Calculated properties

crystal; space group; method; result
Th2Hg3Sn3; Pmmm; r2SCAN; "Im ε_inter at ħω = 3 eV 9.6; Im ε_inter at ħω = 5 eV 8.4"
NbCoRuIn; F-43m; r2SCAN; "Im ε_inter at ħω = 0.5 eV 33; Im ε_inter at ħω = 0.75 eV 19; Im ε_inter at ħω = 1 eV 17; Im ε_inter at ħω = 1.25 eV 24; Im ε_inter at ħω = 1.5 eV 23; Im ε_inter at ħω = 2 eV 21"
LaPd4Te2; P42/mnm; r2SCAN; "Im ε_inter at ħω = 0.5 eV 17; Im ε_inter at ħω = 0.75 eV 15; Im ε_inter at ħω = 1 eV 23; Im ε_inter at ħω = 1.25 eV 27; Im ε_inter at ħω = 1.5 eV 22; Im ε_inter at ħω = 2 eV 17"
Sr2Ag4GaSn3; P-4m2; r2SCAN; "Im ε_inter at ħω = 3 eV 9.1; Im ε_inter at ħω = 5 eV 4.9"
Sr2CuZn4Ga3; P-4m2; r2SCAN; "Im ε_inter at ħω = 3 eV 9.7; Im ε_inter at ħω = 5 eV 5.3"
La3Y2In3; Immm; r2SCAN; "Im ε_inter at ħω = 3 eV 10; Im ε_inter at ħω = 5 eV 5.2"
Ba3Pt4As4; Immm; r2SCAN; "Im ε_inter at ħω = 3 eV 7.9; Im ε_inter at ħω = 5 eV 6.8"
Zr2IrPt; Pmc21; r2SCAN; "Im ε_inter at ħω = 3 eV 18; Im ε_inter at ħω = 5 eV 13"